DFT results

niobium nitride (Nb$_{4}$N$_{3}$) (space group I4/mmm, tetragonal), interstitial fluorine diffusion, resting configuration: F substituting for N, displaced N atom pushed off its site, minimum-diffusivity direction, near-isotropic
functional: PBEsol + harmonic transition-state theory on rescaled r2SCAN geometries and vibrations
remark: not checked against measurements; the lowest interstitial has a host atom off its site, which may take a high barrier to reach; most of the impurity would be trapped at vacancies, so a measured diffusivity would be lower
log₁₀ D (D in m²/s) at 100 °C: -50.7
log₁₀ D (D in m²/s) at 400 °C: -31.3
log₁₀ D (D in m²/s) at 800 °C: -22.2
diffusion activation energy Q (from the slope of the Arrhenius plot at 400 °C): 3.24 eV
log₁₀ of the diffusivity prefactor in m²/s at 400 °C: -7.0

one fluorine atom introduced into the amorphous Ir$_{45}$Ta$_{55}$ structure, averaged over cells, tunneling neglected
functional: RPBE + harmonic transition-state theory on rescaled r2SCAN geometries and vibrations
remark: not checked against measurements; a site's energy may be too low, if the glass itself settled; a most stable site has a host atom moved to another place, and a lower one may have been missed; the search's rougher settings may have chosen the wrong site or path; an unconverged hop may be higher; for H in metallic glasses such barriers are mostly above the measured ones; a learned potential made the glass; may be off by several orders of magnitude
log10 diffusivity (m²/s, 25 °C): -43.9
log10 diffusivity (m²/s, 100 °C): -36.5
log10 diffusivity (m²/s, 400 °C): -23.2

Nb2N (space group P-31m), C migration by the interstitial mechanism, at rest C takes a site of N and pushes that atom out, in the slowest direction, along [001]
functional: PBEsol + harmonic transition-state theory on rescaled r2SCAN geometries and vibrations
remark: not checked against measurements; the lowest interstitial has a host atom off its site, which may take a high barrier to reach; in the undisturbed crystal it would dissolve less, bind to vacancies more strongly and perhaps move faster; reaching this path from the most stable site may cost more
log₁₀ D (D in m²/s) at 100 °C: -53.0
log₁₀ D (D in m²/s) at 400 °C: -32.0
log₁₀ D (D in m²/s) at 800 °C: -22.4
diffusion activation energy Q (from the slope of the Arrhenius plot at 400 °C): 3.48 eV
log₁₀ of the diffusivity prefactor in m²/s at 400 °C: -6.0

titanium silicide (Ti$_{5}$Si$_{3}$) (space group P6$_{3}$/mcm, hexagonal), interstitial nitrogen diffusion, direction of minimum diffusivity, lying in the (001) plane
functional: r2SCAN + harmonic transition-state theory
remark: not checked against measurements
log₁₀ D (D in m²/s) at 100 °C: -65.9
log₁₀ D (D in m²/s) at 400 °C: -38.9
log₁₀ D (D in m²/s) at 800 °C: -26.4
diffusion activation energy Q (from the slope of the Arrhenius plot at 400 °C): 4.48 eV
log₁₀ of the diffusivity prefactor in m²/s at 400 °C: -5.4

MoSi2 (space group I4/mmm), Cl migration by the interstitial mechanism, on the way Cl takes a site of Si and pushes that atom out, in the slowest direction, along [001]
functional: r2SCAN+rVV10 + harmonic transition-state theory on rescaled r2SCAN geometries and vibrations
remark: not checked against measurements; one saddle of the network is mostly a move of host atoms, with an assumed prefactor; most of the impurity would be trapped at vacancies, so a measured diffusivity would be lower
log₁₀ D (D in m²/s) at 100 °C: -26.9
log₁₀ D (D in m²/s) at 400 °C: -17.3
log₁₀ D (D in m²/s) at 800 °C: -13.0
diffusion activation energy Q (from the slope of the Arrhenius plot at 400 °C): 1.57 eV
log₁₀ of the diffusivity prefactor in m²/s at 400 °C: -5.6

an extra Cl atom in amorphous W2N, mean over cells, no tunneling
functional: PBEsol + harmonic transition-state theory on rescaled r2SCAN geometries and vibrations
remark: not checked against measurements; the glass itself settled at a site, which makes this unsure; a cell of the glass isn't fully settled; the settled glass's own saddles weren't calculated, which makes the barrier unsure; a most stable site has a host atom moved to another place, and a lower one may have been missed; an unconverged hop may be higher; the glass itself settled at a saddle, which makes this unsure; leaves out a cell with no converged saddle; for H in metallic glasses such barriers are mostly above the measured ones; a learned potential made the glass; may be off by several orders of magnitude
log10 diffusivity (m²/s, 25 °C): -70.2
log10 diffusivity (m²/s, 100 °C): -57.5
log10 diffusivity (m²/s, 400 °C): -35.0

one oxygen atom introduced into the amorphous Zr$_{41}$Si$_{11}$N$_{48}$ structure, averaged over cells, tunneling neglected
functional: PBEsol + harmonic transition-state theory on rescaled r2SCAN geometries and vibrations
remark: not checked against measurements; a most stable site has a host atom moved to another place, and a lower one may have been missed; the glass itself settled at a site, which makes this unsure; leaves out a cell with no converged saddle; for H in metallic glasses such barriers are mostly above the measured ones; a learned potential made the glass; may be off by several orders of magnitude
log10 diffusivity (m²/s, 25 °C): -48.3
log10 diffusivity (m²/s, 100 °C): -39.9
log10 diffusivity (m²/s, 400 °C): -25.0

niobium silicide (NbSi$_{2}$) (space group P6$_{2}$22, hexagonal), interstitial hydrogen diffusion, slowest diffusion direction, in the (001) plane, tunneling neglected
functional: RPBE + harmonic transition-state theory on rescaled r2SCAN geometries and vibrations
remark: not checked against measurements
log₁₀ D (D in m²/s) at 100 °C: -12.6
log₁₀ D (D in m²/s) at 400 °C: -9.9
log₁₀ D (D in m²/s) at 800 °C: -8.6
diffusion activation energy Q (from the slope of the Arrhenius plot at 400 °C): 0.46 eV
log₁₀ of the diffusivity prefactor in m²/s at 400 °C: -6.4

Zr (space group P6$_{3}$/mmc, hexagonal), interstitial fluorine diffusion, along the fastest diffusion direction, nearly isotropic
functional: r2SCAN+rVV10 + harmonic transition-state theory on rescaled r2SCAN geometries and vibrations
remark: not checked against measurements
log₁₀ D (D in m²/s) at 100 °C: -25.0
log₁₀ D (D in m²/s) at 400 °C: -16.7
log₁₀ D (D in m²/s) at 800 °C: -12.8
diffusion activation energy Q (from the slope of the Arrhenius plot at 400 °C): 1.38 eV
log₁₀ of the diffusivity prefactor in m²/s at 400 °C: -6.3

Mo-Al compound Mo$_{3}$Al (space group Pm$\bar{3}$n, cubic), interstitial argon diffusion
functional: r2SCAN+rVV10 + harmonic transition-state theory on rescaled r2SCAN geometries and vibrations
remark: not checked against measurements; most of the impurity would be trapped at vacancies, so a measured diffusivity would be lower
log₁₀ D (D in m²/s) at 100 °C: -11.9
log₁₀ D (D in m²/s) at 400 °C: -9.7
log₁₀ D (D in m²/s) at 800 °C: -8.6
diffusion activation energy Q (from the slope of the Arrhenius plot at 400 °C): 0.38 eV
log₁₀ of the diffusivity prefactor in m²/s at 400 °C: -6.8

one chlorine atom introduced into the amorphous Ti$_{35}$Si$_{22}$N$_{43}$ structure, averaged over cells, tunneling neglected
functional: RPBE + harmonic transition-state theory on rescaled r2SCAN geometries and vibrations
remark: not checked against measurements; a site's energy may be too low, if the glass itself settled; a most stable site has a host atom moved to another place, and a lower one may have been missed; mostly host atoms move at a saddle, so the prefactor is poor; the glass itself settled at a site, which makes this unsure; the chain of hops may not join up in DFT; for H in metallic glasses such barriers are mostly above the measured ones; a learned potential made the glass; may be off by several orders of magnitude
log10 diffusivity (m²/s, 25 °C): -68.4
log10 diffusivity (m²/s, 100 °C): -56.1
log10 diffusivity (m²/s, 400 °C): -34.2

tantalum silicide (TaSi$_{2}$) (space group P6$_{2}$22, hexagonal), interstitial chlorine diffusion, slowest direction, parallel to [001]
functional: RPBE + harmonic transition-state theory on rescaled r2SCAN geometries and vibrations
remark: not checked against measurements; one saddle of the network is mostly a move of host atoms, with an assumed prefactor; most of the impurity would be trapped at vacancies, so a measured diffusivity would be lower
log₁₀ D (D in m²/s) at 100 °C: -18.3
log₁₀ D (D in m²/s) at 400 °C: -13.4
log₁₀ D (D in m²/s) at 800 °C: -11.2
diffusion activation energy Q (from the slope of the Arrhenius plot at 400 °C): 0.81 eV
log₁₀ of the diffusivity prefactor in m²/s at 400 °C: -7.4